Calculated properties

r²SCAN predicts that W2ErLiO8 (#13) has a vibrational frequency with the highest IR intensity of 789 1/cm, a maximum IR mode intensity of 2146 km/mol, a summed IR intensity ΣI_IR of 11000 km/mol and a highest infrared-active longitudinal optical mode frequency of 936 1/cm. r²SCAN predicts that kesterite Cu2ZnGeS4 (I-4) has a vibrational frequency with the highest IR intensity of 359 1/cm, a maximum IR mode intensity of 486 km/mol, a summed IR intensity ΣI_IR of 1706 km/mol and a highest infrared-active longitudinal optical mode frequency of 387 1/cm. r²SCAN predicts that TlC3H2S (#2) has a vibrational frequency with the highest IR intensity of 1108 1/cm, a maximum IR mode intensity of 173 km/mol, a summed IR intensity ΣI_IR of 816 km/mol and a highest infrared-active longitudinal optical mode frequency of 3172 1/cm. r2SCAN+U and HSE06 predicts that NaCr3O8 (C2/m) has a vibrational frequency with the highest IR intensity of 806 1/cm, a maximum IR mode intensity of 3509 km/mol, a summed IR intensity ΣI_IR of 9758 km/mol and a highest infrared-active longitudinal optical mode frequency of 1066 1/cm. r²SCAN predicts that CaP2 (#14) has a vibrational frequency with the highest IR intensity of 209 1/cm, a maximum IR mode intensity of 271 km/mol, a summed IR intensity ΣI_IR of 872 km/mol and a highest infrared-active longitudinal optical mode frequency of 439 1/cm. r²SCAN predicts that Ca2TaN3 (Cmc21) has a vibrational frequency with the highest IR intensity of 674 1/cm, a maximum IR mode intensity of 1698 km/mol, a summed IR intensity ΣI_IR of 6476 km/mol and a highest infrared-active longitudinal optical mode frequency of 854 1/cm. r2SCAN+rVV10 and r2SCAN gives PbO (Aem2) a vibrational frequency with the highest IR intensity of 33 1/cm, a maximum IR mode intensity of 799 km/mol, a summed IR intensity ΣI_IR of 1905 km/mol and a highest infrared-active longitudinal optical mode frequency of 533 1/cm. r²SCAN gives VTa9O25 (#82) a vibrational frequency with the highest IR intensity of 738 1/cm, a maximum IR mode intensity of 14901 km/mol, a summed IR intensity ΣI_IR of 70114 km/mol and a highest infrared-active longitudinal optical mode frequency of 1023 1/cm. r²SCAN gives Sr3LaC2N4F5 (#8) a vibrational frequency with the highest IR intensity of 2054 1/cm, a maximum IR mode intensity of 4421 km/mol, a summed IR intensity ΣI_IR of 9859 km/mol and a highest infrared-active longitudinal optical mode frequency of 2127 1/cm. r2SCAN+rVV10 and r2SCAN gives Ga2BiSe4 (#126) a vibrational frequency with the highest IR intensity of 243 1/cm, a maximum IR mode intensity of 561 km/mol, a summed IR intensity ΣI_IR of 1742 km/mol and a highest infrared-active longitudinal optical mode frequency of 296 1/cm. r²SCAN predicts that Lu2C3N6 (#155) has a vibrational frequency with the highest IR intensity of 2090 1/cm, a maximum IR mode intensity of 12973 km/mol, a summed IR intensity ΣI_IR of 18528 km/mol and a highest infrared-active longitudinal optical mode frequency of 2267 1/cm. r2SCAN+rVV10 and r2SCAN predicts that PtSeS (P21/m) has a vibrational frequency with the highest IR intensity of 281 1/cm, a maximum IR mode intensity of 184 km/mol, a summed IR intensity ΣI_IR of 377 km/mol and a highest infrared-active longitudinal optical mode frequency of 330 1/cm. r²SCAN predicts that CsB3O5 (#19) has a vibrational frequency with the highest IR intensity of 910 1/cm, a maximum IR mode intensity of 780 km/mol, a summed IR intensity ΣI_IR of 7210 km/mol and a highest infrared-active longitudinal optical mode frequency of 1532 1/cm. r²SCAN gives CaB2C2 (#140) a vibrational frequency with the highest IR intensity of 1118 1/cm, a maximum IR mode intensity of 10460 km/mol, a summed IR intensity ΣI_IR of 12199 km/mol and a highest infrared-active longitudinal optical mode frequency of 1272 1/cm. r²SCAN predicts that ScO2 (#12) has a vibrational frequency with the highest IR intensity of 362 1/cm, a maximum IR mode intensity of 635 km/mol, a summed IR intensity ΣI_IR of 2254 km/mol and a highest infrared-active longitudinal optical mode frequency of 672 1/cm. r²SCAN gives ThO2 (#225) a vibrational frequency with the highest IR intensity of 270 1/cm, a maximum IR mode intensity of 3048 km/mol, a summed IR intensity ΣI_IR of 3048 km/mol and a highest infrared-active longitudinal optical mode frequency of 576 1/cm. When ThO2 (Fm-3m) is measured, the zone-centre LO phonon is 568 cm⁻¹ (fluorite).